Relaxed structures from a DFT study of Mg on In's site next to interstitial H in InP (F-43m)

They can include metastable forms, forms that only their symmetry keeps from distorting, and reference structures, such as a clean host or a free molecule. Many lattices were held, and may come from another functional. Learned potentials proposed many of the starting structures, and made any amorphous part.

A supercell with the defect (1 H, 31 In, 1 Mg and 32 P atoms), relaxed in r2SCAN:
65
Lattice="0 0 11.8134 0 11.8135 0 -11.8135 0 0" pbc="T T T"
In -8.853 8.873 0.031
H -0.888 5.058 0.848
P -10.316 1.472 1.464
P -4.451 1.456 1.486
P -7.38 4.434 1.472
P -10.321 7.403 1.501
P -4.434 7.402 1.464
P -7.374 10.347 1.486
P -1.473 10.341 1.474
P -1.676 4.231 1.676
In -5.921 2.959 2.949
In -8.848 5.93 2.941
In -11.799 8.874 2.941
In -2.951 11.806 2.949
In -11.749 2.889 3.017
In -3.027 5.968 3.019
In -5.913 8.867 2.957
In -8.859 11.811 2.96
P -7.381 1.475 4.432
P -1.481 1.458 4.448
P -10.316 4.442 4.434
P -7.377 7.386 4.44
P -1.465 7.399 4.432
P -10.335 10.34 4.439
P -4.429 10.338 4.431
P -4.451 4.422 4.451
In -5.908 -0.001 5.907
In -8.859 2.946 5.91
In -2.951 2.958 5.914
In -11.81 5.914 5.907
In -5.915 5.913 5.915
In -8.866 8.858 5.913
In -2.96 8.865 5.91
In -11.812 11.806 5.915
P -10.335 1.467 7.381
P -4.429 1.476 7.383
P -7.374 4.421 7.373
P -1.472 4.433 7.379
P -10.337 7.383 7.396
P -4.434 7.384 7.383
P -7.383 10.336 7.384
P -1.484 10.344 7.377
In -11.798 2.965 8.846
In -8.853 5.876 8.847
In -2.94 5.928 8.849
In -5.913 2.95 8.854
In -5.915 8.858 8.862
In -0.035 8.866 8.853
In -8.865 11.807 8.862
In -2.96 11.81 8.855
P -7.377 1.467 10.334
P -1.466 1.475 10.321
P -10.321 4.406 10.317
P -4.435 4.444 10.318
P -7.397 7.384 10.337
P -1.491 7.389 10.331
P -10.337 10.324 10.337
P -4.435 10.338 10.336
Mg -11.48 6.222 11.498
In -11.811 -0.001 11.805
In -3.027 2.889 11.753
In -8.848 2.966 11.79
In -5.913 5.915 11.805
In -2.94 8.871 11.793
In -5.915 11.806 11.808

A supercell with the defect (1 H, 31 In, 1 Mg and 32 P atoms), relaxed in HSE06:
65
Lattice="0 0 11.8134 0 11.8135 0 -11.8135 0 0" pbc="T T T"
In -8.851 8.874 0.031
H -0.894 5.056 0.85
P -10.318 1.473 1.464
P -4.452 1.455 1.487
P -7.379 4.434 1.473
P -10.316 7.407 1.502
P -4.435 7.402 1.464
P -7.374 10.348 1.486
P -1.473 10.342 1.474
P -1.68 4.229 1.677
In -5.92 2.958 2.95
In -8.848 5.928 2.941
In -11.798 8.874 2.941
In -11.752 2.889 3.018
In -3.029 5.965 3.02
In -5.913 8.866 2.958
In -8.859 11.811 2.96
In -2.952 11.805 2.951
P -7.382 1.475 4.431
P -1.482 1.457 4.449
P -10.318 4.442 4.433
P -7.377 7.385 4.439
P -1.467 7.399 4.431
P -10.335 10.339 4.438
P -4.429 10.337 4.432
P -4.451 4.42 4.453
In -5.908 0 5.907
In -8.859 2.946 5.909
In -2.951 2.955 5.916
In -11.811 5.914 5.907
In -5.914 5.912 5.916
In -8.864 8.858 5.913
In -2.959 8.864 5.911
In -11.81 11.805 5.914
P -10.335 1.468 7.38
P -4.429 1.475 7.384
P -7.374 4.42 7.372
P -1.473 4.433 7.378
P -10.337 7.383 7.394
P -4.435 7.384 7.383
P -7.383 10.336 7.384
P -1.484 10.345 7.375
In -11.798 2.965 8.847
In -8.851 5.876 8.846
In -2.939 5.927 8.849
In -5.913 2.949 8.854
In -5.914 8.858 8.863
In -0.033 8.869 8.851
In -8.864 11.807 8.862
In -2.96 11.809 8.857
P -7.378 1.468 10.335
P -1.467 1.476 10.321
P -10.316 4.404 10.314
P -4.435 4.443 10.318
P -7.397 7.384 10.336
P -1.493 7.396 10.324
P -10.337 10.326 10.337
P -4.435 10.338 10.337
Mg -11.472 6.232 11.488
In -11.811 -0.001 11.805
In -3.029 2.887 11.755
In -8.847 2.966 11.793
In -5.913 5.916 11.805
In -2.939 8.871 11.794
In -5.915 11.805 11.808

A supercell with the defect (1 H, 31 In, 1 Mg and 32 P atoms), relaxed in PBEsol:
65
Lattice="0 0 11.8134 0 11.8135 0 -11.8135 0 0" pbc="T T T"
In -8.85 8.875 0.035
H -0.907 5.067 0.838
P -10.316 1.471 1.464
P -4.454 1.455 1.487
P -7.381 4.435 1.472
P -10.315 7.411 1.511
P -4.435 7.402 1.463
P -7.372 10.349 1.487
P -1.474 10.342 1.474
P -1.686 4.221 1.685
In -5.922 2.96 2.95
In -8.846 5.929 2.944
In -11.801 8.88 2.946
In -2.952 11.807 2.95
In -11.749 2.89 3.016
In -3.027 5.965 3.018
In -5.912 8.865 2.958
In -8.859 11.811 2.961
P -7.381 1.475 4.432
P -1.481 1.459 4.448
P -10.316 4.443 4.435
P -7.376 7.386 4.442
P -1.466 7.4 4.432
P -10.333 10.34 4.442
P -4.429 10.337 4.432
P -4.452 4.422 4.452
In -5.908 0 5.907
In -8.859 2.946 5.91
In -2.952 2.957 5.914
In -11.811 5.916 5.908
In -5.911 5.915 5.916
In -8.864 8.856 5.915
In -2.96 8.865 5.91
In -11.811 11.807 5.914
P -10.334 1.466 7.38
P -4.429 1.475 7.383
P -7.371 4.42 7.37
P -1.473 4.433 7.378
P -10.336 7.382 7.398
P -4.434 7.386 7.385
P -7.383 10.336 7.385
P -1.484 10.346 7.374
In -11.801 2.961 8.841
In -8.849 5.872 8.844
In -2.941 5.926 8.848
In -5.913 2.949 8.855
In -5.916 8.858 8.864
In -0.036 8.869 8.851
In -8.866 11.806 8.863
In -2.961 11.809 8.856
P -7.376 1.465 10.334
P -1.467 1.474 10.321
P -10.314 4.396 10.309
P -4.435 4.443 10.319
P -7.4 7.383 10.336
P -1.497 7.394 10.326
P -10.337 10.322 10.338
P -4.435 10.337 10.336
Mg -11.456 6.24 11.479
In -3.029 2.887 11.756
In -8.845 2.962 11.791
In -5.914 5.915 11.805
In -2.941 8.872 11.794
In -11.81 11.811 11.804
In -5.914 11.804 11.808

A supercell with the defect (1 H, 31 In, 1 Mg and 32 P atoms), relaxed in RPBE:
65
Lattice="0 0 11.8134 0 11.8135 0 -11.8135 0 0" pbc="T T T"
In -8.86 8.864 0.044
H -0.9 5.083 0.82
P -10.314 1.47 1.462
P -4.449 1.458 1.484
P -7.379 4.433 1.472
P -10.333 7.391 1.509
P -4.437 7.405 1.461
P -7.374 10.347 1.485
P -1.472 10.342 1.474
P -1.67 4.243 1.664
In -5.917 2.961 2.949
In -8.844 5.928 2.943
In -11.801 8.878 2.944
In -2.95 11.808 2.949
In -11.742 2.901 3.007
In -3.023 5.974 3.013
In -5.913 8.868 2.959
In -8.858 11.81 2.961
P -7.38 1.476 4.431
P -1.476 1.465 4.44
P -10.313 4.445 4.437
P -4.446 4.425 4.449
P -7.377 7.387 4.442
P -1.464 7.401 4.434
P -10.332 10.337 4.441
P -4.427 10.339 4.431
In -5.909 -0.001 5.907
In -8.857 2.947 5.91
In -2.949 2.958 5.911
In -11.808 5.916 5.909
In -5.911 5.915 5.916
In -8.868 8.853 5.919
In -2.96 8.867 5.911
In -11.809 11.81 5.91
P -10.332 1.467 7.382
P -4.426 1.475 7.38
P -7.373 4.423 7.374
P -1.473 4.433 7.378
P -10.339 7.38 7.406
P -4.434 7.387 7.386
P -7.383 10.334 7.386
P -1.481 10.345 7.375
In -11.801 2.964 8.843
In -2.94 5.926 8.848
In -5.912 2.948 8.852
In -8.86 5.864 8.856
In -5.919 8.854 8.868
In -0.045 8.861 8.86
In -8.869 11.8 8.865
In -2.96 11.809 8.854
P -7.378 1.464 10.331
P -1.465 1.473 10.319
P -10.332 4.399 10.329
P -4.437 4.445 10.316
P -7.407 7.381 10.34
P -1.494 7.377 10.343
P -10.339 10.315 10.341
P -4.434 10.336 10.335
Mg -11.467 6.233 11.487
In -3.025 2.892 11.748
In -8.845 2.963 11.791
In -5.915 5.916 11.804
In -2.94 8.872 11.795
In -11.809 11.812 11.804
In -5.913 11.805 11.806
